r2SCAN predicts that Cu4In3Sn3Bi2 in Cm has a lattice parameter a of 7.800 angstrom, a lattice constant b of 4.502 angstrom, a lattice constant c of 15.70 angstrom, a ρ of 8.380 g/cm3, an average nearest-neighbor distance of 2.752 angstrom and a Bi–neighbour distance averaged over the 4 closest atoms of 2.863 angstrom. r2SCAN+SOC gives a substitutional Hg impurity at the Ga site (Hg<sub>Ga</sub>) in hexagonal Ga<sub>2</sub>Rh<sub>3</sub>La in P6/mmm, No. 191 (5.56% Hg) (remark: doubtful) a D(E) averaged from about 0.4 eV below to about 0.4 eV above E<sub>F</sub> of 0.470 states/eV per atom. PBEsol gives monoclinic TaZn<sub>2</sub>N<sub>3</sub> in C2/m, No. 12 an enthalpy of formation of -0.40 eV/atom. r2SCAN predicts that the (10-10) facet of hexagonal SnPd<sub>2</sub>Y in P6<sub>3</sub>/mmc, No. 194 (7.8 Å film) has a D(E) averaged from about 0.2 eV below to about 0.2 eV above E<sub>F</sub> of 0.695 states/eV per atom. r2SCAN gives the (11-20) facet of rhombohedral ordered In<sub>0.4</sub>Ga<sub>0.6</sub>P<sub>0.2</sub>Sb<sub>0.8</sub> in R3m, No. 160 (4.3 Å film) an average nearest-neighbor distance of 2.571 angstrom, a slab thickness between the outermost nuclei of 3.216 angstrom and a shortest nearest-neighbor distance of 2.294 angstrom. r2SCAN gives Au2PdSn in I-4m2 a D(E) averaged from about 0.2 eV below to about 0.2 eV above E<sub>F</sub> of 0.414 states/eV per atom and an average Fermi velocity of 7.819 10⁵ m/s. r2SCAN gives neutral O at an interstitial site (O<sub>i</sub>) in trigonal lutetium trihydride (24-atom cell) a computed largest gap near E<sub>F</sub> of 1.538 eV and a computed HOMO-LUMO gap of 1.538 eV. SCAN+rVV10 predicts that orthorhombic Al<sub>7</sub>SiP<sub>6</sub>As<sub>2</sub> in Imm2, No. 44 (far pair) (remark: doubtful: it includes the strain energy of another functional's geometry) has a binding energy E<sub>b</sub> of the defect pair (negative for attraction) of 0.021 eV. SCAN+rVV10 gives hexagonal CoCuSi in P-62m, No. 189 (remark: doubtful: it includes the strain energy of another functional's geometry) an enthalpy of formation of -0.23 eV/atom. r2SCAN gives a neutral missing In atom (v<sub>In</sub>) in trigonal Sn<sub>2</sub>In<sub>3</sub>PtSr<sub>3</sub> in P31m, No. 157 (27-atom cell) a D(E) averaged from about 0.4 eV below to about 0.4 eV above E<sub>F</sub> of 0.447 states/eV per atom. SevenNet-l3i5 (machine-learned potential) gives the (100) surface of Zr3CoSi2 in Pnma (10.5 Å film) a specific surface energy of 1.69 J/m2. BEEF-vdW predicts that a neutral Ge-on-Li antisite (site 2 of 2) in Li2PbGeCl6 in R3 (40-atom cell) has a total magnetization of the cell of 0.999 μB and a maximum atom-resolved spin moment of 0.112 μB. r2SCAN+D3(BJ) gives P substituting for Se (site 6 of 6) in WMo3Se6Te2 in Cm (1 in 12) a computed largest gap near E<sub>F</sub> of 0.246 eV and a computed HOMO-LUMO gap of 0.000 eV. r2SCAN+SOC gives monoclinic Ga<sub>2</sub>MgPt<sub>2</sub> in Cm, No. 8 a D(E) averaged from about 0.4 eV below to about 0.4 eV above E<sub>F</sub> of 0.327 states/eV per atom. rMS-RPBEl gives a substitutional B impurity at the C site (B<sub>C</sub>) (site 4 of 6) in orthorhombic V<sub>3</sub>NbTa<sub>4</sub>C<sub>8</sub> in Pmm2, No. 25 (1 in 16) (remark: doubtful: it includes the strain energy of another functional's geometry) a substitution energy E<sub>sub</sub> of 0.18 eV. r2SCAN gives a neutral missing Ga atom (v<sub>Ga</sub>) (4-fold site) in tetragonal Al<sub>4</sub>Ga<sub>3</sub>ZnCa<sub>2</sub> in P-4m2, No. 115 (30-atom cell) an average outward breathing displacement of the defect's nearest neighbours of -0.586 angstrom and a largest host-atom relaxation distance of 0.592 angstrom. r2SCAN predicts that a substitutional O impurity at the F site (O<sub>F</sub>) in trigonal lithium hexafluorotitanate in P-31m, No. 162 (2.78% O) has a total magnetization of the cell of 1 μB and a maximum atom-resolved spin moment of 0.790 μB. PBEsol gives a thin film exposing the (10-10) face of PbZnCa (about 12 Å thick, with Hg for the outermost Zn) a work function Φ of 4.30 eV. HSE06 predicts that rhombohedral Cd<sub>6</sub>MgS<sub>3</sub>Te<sub>4</sub> in R3m, No. 160 has a computed largest gap near E<sub>F</sub> of 0.942 eV and a computed HOMO-LUMO gap of 0.942 eV. LDA predicts that the (10-11) facet of monoclinic Zr<sub>2</sub>Mg in C2/m, No. 12 (10.9 Å film) (remark: doubtful: it includes the strain energy of another functional's geometry) has a specific surface energy of 1.39 J/m2. HSE06 gives a neutral Te vacancy (next to 3 Hf) in a sheet of Hf2PtSe4Te2 (27-atom cell, from the pure elements) (remark: doubtful) an E<sub>form</sub> of 2.20 eV. PET-OMAD-S+D3(BJ) (machine-learned potential) gives monoclinic Bi<sub>3</sub>SbSe<sub>2</sub>Te<sub>4</sub> in Pm, No. 6 a bulk modulus of 44 GPa. vdW-DF3-opt2 gives the (100) facet of tetragonal SnRh<sub>2</sub>Ti in I4/mmm, No. 139 (8.2 Å film) a work function Φ of 4.52 eV. BEEF-vdW predicts that a neutral Pd vacancy (site 2 of 3) in Ba2Pd4ZnIn3 in C222 (30-atom cell, from the pure elements) (remark: doubtful: it includes the strain energy of another functional's geometry) has an E<sub>form</sub> of 0.81 eV. HSE06 gives the (100) facet of tetragonal AgMgRbTe<sub>2</sub> in I-4m2, No. 119 (11.2 Å film) a computed E<sub>gap</sub> of 1.48 eV. HSE06 predicts that Zn_{Al} (next to 8 Al, 1 Mo, 1 Ti and 2 W) in TiWMoAl9 in Fmm2, #42 (1 out of 27) has a D(E) averaged from about 0.4 eV below to about 0.4 eV above E<sub>F</sub> of 0.209 states/eV per atom. r2SCAN gives the (010) facet of orthorhombic GaIn<sub>2</sub>Sb<sub>3</sub> in Imm2, No. 44 (6.8 Å film) an ionization energy of 4.68 eV. r2SCAN gives the (11-20) facet of rhombohedral CoRh<sub>2</sub>Ru in R-3m, No. 166 (7.9 Å film) (remark: doubtful) a specific surface energy of 2.54 J/m2. PBEsol gives Ti3Ru2Cu in P4/mmm a computed E<sub>gap</sub> of 0.00 eV. PBEsol predicts that CaBe2Ge2-type Ir2Si2Tb (100) (6.1 Å thick film) has a work function Φ of 4.25 eV. TASK predicts that a substitutional Gd impurity at the Hf site (Gd<sub>Hf</sub>) in 1T-hafnium ditelluride in P-3m1, No. 164 (1 in 9) has a D(E) averaged from about 0.4 eV below to about 0.4 eV above E<sub>F</sub> of 0.174 states/eV per atom, a spin polarisation near the Fermi level of -0.18 %, a total magnetization of the cell of 6.957 μB and a maximum atom-resolved spin moment of 6.792 μB. HSE03 predicts that a freestanding sheet of monoclinic TaHfSe<sub>2</sub>Te<sub>2</sub> in Cm, No. 8 (1 layer) has a D(E) averaged from about 0.2 eV below to about 0.2 eV above E<sub>F</sub> of 0.392 states/eV per atom.